Simulation summary

Crystal & Space group & System & Theory & Remark & no. of unpaired electrons for defect charge +3 & no. of unpaired electrons for defect charge +2 & no. of unpaired electrons for defect charge +1 & no. of unpaired electrons for defect charge 0 \\
\hline
BaMgTe2O7 & #40 & Te vacancy (VTe), at (0.25, 0.43, 0.26) on the 4b Wyckoff position & r²SCAN with HSE06 band edges & further charges may be stable & 1 & 2 & 1 & 0.00 \\